Calculated properties

hydrogenated amorphous carbon (a-C:H, 36 at.% H, C<sub>96</sub>H<sub>54</sub> cell), reaction C=C + HCl → C(Cl)-CH of one molecule with one C=C bond, mean of representative bonds, n = 3 by r2SCAN on r2SCAN+rVV10 geometries (remark: the same calculation in r2SCAN+rVV10 missed its lab check on reaction energies; the glass is a bond-switching model) => energy change on reaction, starting from the free gas and the gas-free glass (negative when favoured) 1.46 eV